{"compound": "corundum (alumina)", "system": "chlorine-nitrogen pair (Cl_{O}–N_{O}), charge 0, atom: Cl with 4 Al at 2.10 to 2.28 Å, 1 N at 2.67 Å and 5 O at 2.69 to 2.73 Å, part of the defect", "method": "r2SCAN", "ground-state partial charge on chlorine from Bader analysis [e]": -0.92}
{"compound": "Ru(0001)-p(2×2)-O (θ = 1/4, hcp sites)", "system": "Cl atom (bonded to H, and to Ru of the surface; donating an H bond to O) of intact adsorbed HCl, adsorbed at a surface density of 0.99 × 10¹⁴ per cm²", "method": "r2SCAN on r2SCAN+rVV10 geometries", "remark": "at best metastable, as a reacted form is lower", "Bader effective charge of chlorine in the ground state [e]": -0.35, "q_Bader(Cl) with the core hole (hole charge included) [e]": 0.10, "Bader electrons gained by the adsorbate upon core-hole creation (overestimates the charge transfer)": 0.43}
{"compound": "OH-terminated amorphous InGaZnO4 (6.9 OH nm⁻²)", "system": "Cl atom (bonded to Si; Cl-Si 2.15 Å) of intact adsorbed SiHCl3, adsorbed at a surface density of 0.86 × 10¹⁴ per cm²", "method": "r2SCAN on r2SCAN+rVV10 geometries", "remark": "one small patch, and a learned potential made the glass; the surface is metastable, as it has a lower form; at best metastable, as a reacted form is lower; a bond of the surface opens", "Bader effective charge of chlorine in the ground state [e]": -0.76, "q_Bader(Cl) with the core hole (hole charge included) [e]": 0.01, "Bader electrons gained by the adsorbate upon core-hole creation (overestimates the charge transfer)": 0.17}
{"compound": "clean TiN(100) slab", "system": "Cl atom (bonded to Mo, and to Ti of the surface; one of 2 alike) of intact adsorbed MoO2Cl2, adsorbed at a surface density of 0.86 × 10¹⁴ per cm²", "method": "r2SCAN on r2SCAN+rVV10 geometries", "Bader effective charge of chlorine in the ground state [e]": -0.67, "q_Bader(Cl) with the core hole (hole charge included) [e]": -0.04, "Bader electrons gained by the adsorbate upon core-hole creation (overestimates the charge transfer)": 0.61}